First-principles data

Task: estimate the HSE06 + transition-state theory with a kT/h prefactor result for a three-coordinated Si dangling-bond site (neighbours: two Si, one O) near the interface of Al-doped HfO2/SiO2 on a Si(001) substrate (0.4 Å into the Si from interface 4, the lower (001) face of Si against SiO2, total charge 0, reaction: Si• + H2 → Si-H + H) (remark: one path at one site in one model; the released atom ends up bonded, not free; an end point may not be fully relaxed; the path dips below its start; the reactants have a lower arrangement; this method missed its lab check).
Answer: log10 of the zero-point-corrected forward rate per second (at 125 °C) 5.0 and log10 of the zero-point-corrected forward rate per second (at 400 °C) 8.4

Task: estimate the optB88-vdW on rev-vdW-DF2 geometries result for an ordered monolayer of the carboxylic acid C9H18O2 (R-COOH → RCOO* + ½ H2, R = octyl) on clean platinum (111) surface (areal density 4.28 nm⁻², 2-molecule supercell) (remark: not checked against measurements; noisy by about 0.05 eV).
Answer: work function of the uncoated surface 5.99 eV

Task: estimate the LAK on r2SCAN geometries result for a Ga atom (bonded to 5 O; 3.76 Å from the defect) at an O vacancy holding one H (charge -1; as H on metal; the missing O was bonded to 2 In and 1 Ga; nearest metals In at 1.9 Å, In at 1.9 Å, Ga at 1.9 Å, In at 3.3 Å and Ga at 3.5 Å) in a-InGaO (In:Ga = 1:2) (remark: such values missed their lab check; a learned potential made the glass; metals trap two of the electrons, and in HSE06 such forms are almost never as stable as charge +1).
Answer: quadrupole coupling C_Q of ⁷¹Ga 21.7 MHz

Task: estimate the HSE06 on r2SCAN geometries result for MgZnO2 (Pmc2₁) with 3.12% H substitution for O (1.3×10²¹ cm⁻³) (ordered alloy, periodic array of neutral dopants, site beside 2 Mg and 2 Zn, at the undoped r2SCAN lattice, site symmetry m, no spin-orbit coupling) (remark: not checked against measurements; another form is close in energy, and other methods may prefer it).
Answer: dopant scattering potential for electrons (rms matrix element times cell volume, between states 0.74 Å⁻¹ apart and 1.26 eV from the band edge) 190 eV Å³

Q: What does r2SCAN+rVV10 give for the band of the Al-O stretch of O bonded to Al and three Zn (mixed with the motion of the slab's own bonds; one mode per cell) at the reacting site before the step AlMe2* → AlMe* + Me* (earlier: AlMe3 monomer dissociates at its bond to Me) on bare amorphous InGaZnO4 (A_cell = 1.2 nm²) (remark: not checked against measurements; one small patch, and a learned potential made the glass)?
A: The infrared intensity (per cell, field normal to the surface) is 2.1 km/mol.

Q: What does LAK on r2SCAN geometries give for an O atom (bonded to 2 Ga and 1 Zn at 1.87 to 2.04 Å) in a-GaZnO (Ga:Zn = 1:2) (defect-free, melt-quenched sample 3) (remark: such values missed their lab check; a learned potential made the glass)?
A: The quadrupole coupling C_Q of ¹⁷O is 4.35 MHz.

Task: estimate the LAK on r2SCAN geometries result for a Ga atom (bonded to 4 O; to 5 O without the defect; 2.66 Å from the defect) at an O vacancy holding two H (charge +2; as one H on metal and a hydroxyl; the missing O was bonded to 1 In, 2 Ga and 1 Zn; nearest metals Ga at 1.7 Å, Zn at 2.0 Å, In at 2.2 Å, Ga at 2.9 Å and In at 3.8 Å) in amorphous indium gallium zinc oxide with an atomic ratio of In:Ga:Zn = 2:1:1 (remark: such values missed their lab check; a learned potential made the glass).
Answer: quadrupole coupling C_Q of ⁷¹Ga -28.8 MHz

Task: estimate the ωB97X-D3(BJ) result for the pre-reactive complex for the protonolysis reaction RhCl3F3 + HCl → RhCl4F2 + HF in the gas phase (quartet electronic state) (remark: a ground state's spin is unsure; a species has a lower, rearranged form).
Answer: entropy at 298 K and 1 bar relative to the separated reactants -134.4 J/(mol K)

Task: estimate the PBEsol on r2SCAN geometries result for the indium interstitial (In_i) in hexagonal niobium mononitride (space group #187) (remark: not checked against measurements; it pushes an atom of Nb off its site).
Answer: solution energy (against bulk In) 14.01 eV

Task: estimate the DD-PBE0 on HSE06 geometries result for an aluminum–magnesium defect pair (Al_Si–Mg_Si) in 4H-carborundum (4H polytype, charge 0, spin 3/2, on the hexagonal site of Si and the quasi-cubic site of Si, about Cs symmetry, nucleus: C with 3 Si at 1.85 Å and 1 Al at 1.99 Å, 3.03 Å from the atom with the most spin).
Answer: isotropic ¹³C hyperfine coupling a 5.24 MHz, axial ¹³C hyperfine coupling b (A∥ = a + 2b) 2.65 MHz and net spin on the atom (in its Voronoi cell) 0.077 electrons

Task: estimate the r²SCAN result for a calcium–chlorine defect pair (Ca_Al–Cl_O) in alpha-aluminium oxide (space group #167) (most stable geometry for each charge state) (remark: one charge would lose its carrier to a band; not checked against measurements).
Answer: transition level above valence band (+2/+1) -0.27 eV, pressure coefficient of the transition level's height above the valence band (+2/+1) -9 meV/GPa and pressure coefficient of the transition level's depth below the conduction band (+2/+1) 58 meV/GPa

Task: estimate the ωB97M-V//ωB97X-D3(BJ) result for the gas-phase protolysis SiH(CH3)2(OH) + H2O → SiH(CH3)(OH)2 + CH4.
Answer: reaction enthalpy at 298 K -113.0 kJ/mol, Gibbs energy of reaction at 100 °C and 1 bar -107.6 kJ/mol, Gibbs energy of reaction at 200 °C and 1 bar -106.0 kJ/mol, Gibbs energy of reaction at 300 °C and 1 bar -104.3 kJ/mol and Gibbs energy of reaction at 400 °C and 1 bar -102.6 kJ/mol

Q: What does HISS give for nitrogen vacancy (V_N) in the vicinity of the Al2SiO5/GaN(0001) interface (6.2-Å depth in GaN relative to interface 2, (000-1) (N-polar) GaN face adjoining Al2SiO5, bonded to 4 Ga atoms) (remark: one site in one model; shallow levels aren't counted)?
A: The stable charge with the Fermi level at the VBM of GaN is 3 e and the stable charge with the Fermi level at the CBM of GaN is -1 e.

Q: What does G0W0@ωB97X-D3(BJ)//ωB97X-D3(BJ) give for gaseous IrCp(C2H4)2 (name: (cyclopentadienyl)bis(ethylene)iridium) (remark: not checked against measurements)?
A: The binding energy of occupied level 13 (counted from the highest, with levels of like energy grouped) is 14.4 eV, the binding energy of occupied level 14 (counted from the highest, with levels of like energy grouped) is 14.5 eV, the binding energy of occupied level 15 (counted from the highest, with levels of like energy grouped) is 15.8 eV, the binding energy of occupied level 16 (counted from the highest, with levels of like energy grouped) is 17.9 eV, the binding energy of occupied level 17 (counted from the highest, with levels of like energy grouped) is 18.3 eV and the binding energy of occupied level 18 (counted from the highest, with levels of like energy grouped) is 18.7 eV.

Task: estimate the RPBE//r2SCAN+rVV10 result for the etch step COF2(g) → COF (on 1 Ge) + F (on 1 Ge) (COF2 breaking its C-F bond) on bare Ge(111), with adatoms and rest atoms (2×2) (1.66 nm² cell) (remark: not checked against measurements; other bonds change too).
Answer: activation barrier (from the adsorbed state) 0.46 eV, transition-state energy (relative to the separated reactants) 0.56 eV, reverse barrier 1.58 eV and overall barrier (largest rise from any state to a later one) 0.56 eV

Task: estimate the PBEsol on HSE06 geometries result for a scandium–tantalum defect pair (Sc_Hf–Ta_Hf) in monoclinic hafnium dioxide (charge -1, spin 1/2, about C1 symmetry, nucleus: Hf with 7 O at 2.05 to 2.25 Å, 3.44 Å from the atom with the most spin) (remark: hardly checked against measurements for such a metal; the isotropic part lacks core polarization).
Answer: isotropic ¹⁷⁷Hf hyperfine coupling a 19.4 MHz and axial ¹⁷⁷Hf hyperfine coupling b (A∥ = a + 2b) 0.57 MHz